- lone Ru adatom on stepped Pt(111) at the B step (triangular microfacet): r2SCAN+rVV10 (remark: this method missed its lab check on barriers; the slab's magnetism may be an artefact) activation energy for adatom hopping on the upper terrace 0.217 eV, activation energy for adatom hopping along the foot of the step 0.685 eV, hopping barrier for interlayer transport down the step, measured from the upper-edge site 0.663 eV, saddle-point energy for hopping down the step relative to the terrace-diffusion saddle point 0.459 eV, interlayer diffusion barrier by the exchange (push-out) mechanism, from the upper step edge 0.310 eV, ΔEES for the exchange mechanism, ETS(descent) − ETS(terrace) 0.106 eV
- lone Cu adatom on stepped Au(111) at the B step (triangular microfacet): GGA-PBEsol (remark: the same calculation in r2SCAN+rVV10 missed its lab check on barriers) activation energy for adatom hopping on the upper terrace 0.128 eV, activation energy for adatom hopping along the foot of the step 0.266 eV, hopping barrier for interlayer transport down the step, measured from the upper-edge site 0.425 eV, saddle-point energy for hopping down the step relative to the terrace-diffusion saddle point 0.224 eV, interlayer diffusion barrier by the exchange (push-out) mechanism, from the upper step edge 0.270 eV, ΔEES for the exchange mechanism, ETS(descent) − ETS(terrace) 0.068 eV
- a single Rh adatom at an A step (with a square microfacet), with Zn in every second site of its edge, of Rh(111): r2SCAN+rVV10 (remark: this method missed its lab check on barriers; the slab's magnetism may be an artefact; the added element's arrangement is assumed) activation energy for adatom hopping on the upper terrace 0.147 eV, activation energy for adatom hopping along the foot of the step 0.805 eV, hopping barrier for interlayer transport down the step, measured from the upper-edge site 0.899 eV, saddle-point energy for hopping down the step relative to the terrace-diffusion saddle point 0.766 eV, interlayer diffusion barrier by the exchange (push-out) mechanism, from the upper step edge 0.180 eV, ΔEES for the exchange mechanism, ETS(descent) − ETS(terrace) 0.047 eV
- a single Cu adatom at an A step (with a square microfacet) of Ru(0001): RPBE (remark: the same calculation in r2SCAN+rVV10 missed its lab check on barriers) activation energy for adatom hopping on the upper terrace 0.096 eV, activation energy for adatom hopping along the foot of the step 0.442 eV, hopping barrier for interlayer transport down the step, measured from the upper-edge site 0.324 eV, saddle-point energy for hopping down the step relative to the terrace-diffusion saddle point 0.272 eV
- single molybdenum adatom at a close-packed step of Cu(100): RPBE (remark: the same calculation in r2SCAN+rVV10 missed its lab check on barriers; the adatom is metastable, as it's lower once it enters or rearranges the surface) activation energy for adatom hopping on the upper terrace 0.455 eV, activation energy for adatom hopping along the foot of the step 0.283 eV, hopping barrier for interlayer transport down the step, measured from the upper-edge site 0.787 eV, saddle-point energy for hopping down the step relative to the terrace-diffusion saddle point 0.377 eV, interlayer diffusion barrier by the exchange (push-out) mechanism, from the upper step edge 0.406 eV, ΔEES for the exchange mechanism, ETS(descent) − ETS(terrace) -0.003 eV
- single gold adatom at an A-type step, with its square microfacet, on Co(0001): RPBE (remark: the same calculation in r2SCAN+rVV10 missed its lab check on barriers) activation energy for adatom hopping on the upper terrace 0.078 eV, activation energy for adatom hopping along the foot of the step 0.233 eV, hopping barrier for interlayer transport down the step, measured from the upper-edge site 0.312 eV, saddle-point energy for hopping down the step relative to the terrace-diffusion saddle point 0.105 eV, interlayer diffusion barrier by the exchange (push-out) mechanism, from the upper step edge 0.598 eV, ΔEES for the exchange mechanism, ETS(descent) − ETS(terrace) 0.391 eV
- single tantalum adatom at a close-packed step of Mo(110): GGA-PBEsol (remark: the same calculation in r2SCAN+rVV10 missed its lab check on barriers) activation energy for adatom hopping on the upper terrace 0.562 eV, activation energy for adatom hopping along the foot of the step 0.629 eV, hopping barrier for interlayer transport down the step, measured from the upper-edge site 1.712 eV, saddle-point energy for hopping down the step relative to the terrace-diffusion saddle point 1.545 eV, interlayer diffusion barrier by the exchange (push-out) mechanism, from the upper step edge 0.638 eV, ΔEES for the exchange mechanism, ETS(descent) − ETS(terrace) 0.471 eV
- single ruthenium adatom at an A-type step, with its square microfacet, on Ir(111): r2SCAN+rVV10 (remark: this method missed its lab check on barriers; functionals disagree on its spin) activation energy for adatom hopping on the upper terrace 0.255 eV, activation energy for adatom hopping along the foot of the step 1.001 eV, hopping barrier for interlayer transport down the step, measured from the upper-edge site 0.553 eV, saddle-point energy for hopping down the step relative to the terrace-diffusion saddle point 0.153 eV, interlayer diffusion barrier by the exchange (push-out) mechanism, from the upper step edge 0.561 eV, ΔEES for the exchange mechanism, ETS(descent) − ETS(terrace) 0.161 eV
- Al/Al(111), single adatom at a B-type step: RPBE (remark: the same calculation in r2SCAN+rVV10 missed its lab check on barriers) activation energy for adatom hopping on the upper terrace 0.077 eV, activation energy for adatom hopping along the foot of the step 0.385 eV, hopping barrier for interlayer transport down the step, measured from the upper-edge site 0.106 eV, saddle-point energy for hopping down the step relative to the terrace-diffusion saddle point 0.088 eV, interlayer diffusion barrier by the exchange (push-out) mechanism, from the upper step edge 0.059 eV, ΔEES for the exchange mechanism, ETS(descent) − ETS(terrace) 0.041 eV
- a single Cu adatom at a close-packed step of Ta(110): GGA-PBEsol (remark: the same calculation in r2SCAN+rVV10 missed its lab check on barriers) activation energy for adatom hopping on the upper terrace 0.351 eV, activation energy for adatom hopping along the foot of the step 0.373 eV, hopping barrier for interlayer transport down the step, measured from the upper-edge site 0.643 eV, saddle-point energy for hopping down the step relative to the terrace-diffusion saddle point 0.456 eV, interlayer diffusion barrier by the exchange (push-out) mechanism, from the upper step edge 0.982 eV, ΔEES for the exchange mechanism, ETS(descent) − ETS(terrace) 0.796 eV
- single titanium adatom at an A-type step, with its square microfacet, on Ni(111): r2SCAN+rVV10 (remark: this method missed its lab check on barriers) activation energy for adatom hopping on the upper terrace 0.068 eV, activation energy for adatom hopping along the foot of the step 0.252 eV, hopping barrier for interlayer transport down the step, measured from the upper-edge site 0.758 eV, saddle-point energy for hopping down the step relative to the terrace-diffusion saddle point 0.961 eV, interlayer diffusion barrier by the exchange (push-out) mechanism, from the upper step edge 0.262 eV, ΔEES for the exchange mechanism, ETS(descent) − ETS(terrace) 0.466 eV
- lone Pd adatom at an A-type step edge on the Pd(111) surface: RPBE (remark: the same calculation in r2SCAN+rVV10 missed its lab check on barriers; the slab's magnetism may be an artefact) activation energy for adatom hopping on the upper terrace 0.108 eV, activation energy for adatom hopping along the foot of the step 0.401 eV, hopping barrier for interlayer transport down the step, measured from the upper-edge site 0.518 eV, saddle-point energy for hopping down the step relative to the terrace-diffusion saddle point 0.402 eV, interlayer diffusion barrier by the exchange (push-out) mechanism, from the upper step edge 0.421 eV, ΔEES for the exchange mechanism, ETS(descent) − ETS(terrace) 0.305 eV